HSE06 predicts that an As vacancy with added NH near the interface of Al2O3 on As-terminated In0.5Ga0.5As(001) (1.1 Å into the In0.5Ga0.5As from interface 1, the upper As-terminated (001) face of In0.5Ga0.5As against Al2O3) (remark: one site in one model; this method missed its lab check) has an isotropic In-115 hyperfine coupling of the atom with the most spin (charge state 0) of 3775.9 MHz.